monoclinic Mg2MnNb2O8 (311) (C2/c, monoclinic) / r²SCAN+U / surface energy: 1.12 J/m^2
monoclinic Cs2Al2GeTeO9 (P2_1/m, monoclinic) / HSE06 hybrid DFT / low-frequency dielectric constant: 7.3
trigonal NiPtS2Br2 (P-3m1, trigonal), temperature: 300 / Boltzmann equation in r²SCAN+rVV10 / mean fractional phonon linewidth ⟨Γ/ω⟩ at T = 300 K from vdW-corrected r²SCAN: 0.7 % / fractional contribution of intermode tunnelling to κ_ph at T = 300 K from the phonon Boltzmann equation in r2SCAN: 0.23 %
orthorhombic Pt3Ge2Te (Pnma, orthorhombic) / r²SCAN, with independent particles / 193 nm k value of the film: 2.06 / film n at 193 nm: 1.56 / absorber thickness for OD = 3 at λ = 193 nm: 53 nm